Sr2Ba2As2O (space group I4/mmm, no. 139); DFT (r2SCAN); effective mass of electrons: 0.25 mₑ
YAgSeS (space group P3m1), 1 + 1 superlattice; TASK; effective mass of electrons: 0.90 mₑ
ordered Cs0.5K0.5LiS (space group P4mm, no. 99); TASK (remark: doubtful); effective mass of electrons: 0.68 mₑ
AlCsSi (space group P-6m2, no. 187); DFT (r2SCAN); effective mass of electrons: 0.25 mₑ
Li2SiS3 (space group Cc, no. 9); DFT (LDA); effective mass of electrons: 0.48 mₑ
La2SeSHF (space group P3m1, no. 156), superlattice period 1 + 1; DFT (PBEsol); effective mass of electrons: 0.40 mₑ
Cu2TaNbO6 (space group C2/m); DFT (r2SCAN) (remark: doubtful); effective mass of electrons: 1.91 mₑ
ordered Cs0.5K0.5BeBr3 (space group Cm, no. 8); MS1; effective mass of electrons: 0.43 mₑ
Ca2CN2I2 (space group C2/m, no. 12); GLLB-SC; effective mass of electrons: 0.50 mₑ
PtHfBa2O6 (space group Fm-3m, no. 225); r2SCAN-L (remark: doubtful); effective mass of electrons: 0.49 mₑ
Sn3NO4F3 (space group R3); vdW-DF2 (remark: doubtful); effective mass of electrons: 2.60 mₑ
B2NP (space group P3m1, no. 156); optB88-vdW; effective mass of electrons: 0.43 mₑ
MgCd6Te7 (space group R3m, no. 160); DFT (r2SCAN); effective mass of electrons: 0.11 mₑ
CdCsP (space group P-6m2, no. 187); DFT (r2SCAN); effective mass of electrons: 0.08 mₑ
NaMg2InSe3S (space group Cm); DFT (r2SCAN); effective mass of electrons: 0.25 mₑ
ZrCdSeO6 (space group P312, no. 149); HLE16; effective mass of electrons: 0.56 mₑ
ZnK2Cs2P2 (space group R-3m, no. 166); DFT (r2SCAN); effective mass of electrons: 0.31 mₑ
BeZnSi2As4 (space group I-4); optB88-vdW (remark: doubtful); effective mass of electrons: 0.33 mₑ
ZnSnTeO6 (space group P312); DFT (r2SCAN); effective mass of electrons: 0.26 mₑ
YAcRb2Te4 (space group P2/m, no. 10); DFT (PBEsol) (remark: doubtful); effective mass of electrons: 0.47 mₑ
Ca2TeH2 (space group I4/mmm, no. 139); r2SCAN-L; effective mass of electrons: 0.45 mₑ
ordered Ge2.5Si0.5N4 (space group F-43m, no. 216); DFT (LDA); effective mass of electrons: 0.37 mₑ
AuYOS (space group Cmme, no. 67); TASK; effective mass of electrons: 1.28 mₑ
Bi4Se3O4 (space group Amm2); DFT (r2SCAN); effective mass of electrons: 0.44 mₑ
ordered AgInTe0.5Se1.5 (space group C2, no. 5); DFT (r2SCAN); effective mass of electrons: 0.06 mₑ
BaSrSn (space group F-43m); DFT (r2SCAN); effective mass of electrons: 0.96 mₑ
HgCs2SiSe4 (space group I-42m, no. 121); TASK; effective mass of electrons: 1.08 mₑ
BiYO2S (space group P3m1, no. 156); DFT (r2SCAN); effective mass of electrons: 0.58 mₑ
BiAlMg2O6 (space group R3, no. 146); DFT (PBEsol); effective mass of electrons: 0.39 mₑ
Zn3Cd2MgTe6 (space group Pmm2, no. 25); DFT (r2SCAN); effective mass of electrons: 0.12 mₑ
Ga2Te2S (space group Cc, no. 9); GAM; effective mass of electrons: 0.42 mₑ
Sb2SiO5 (space group Cmc21, no. 36); DFT (PBEsol); effective mass of electrons: 0.40 mₑ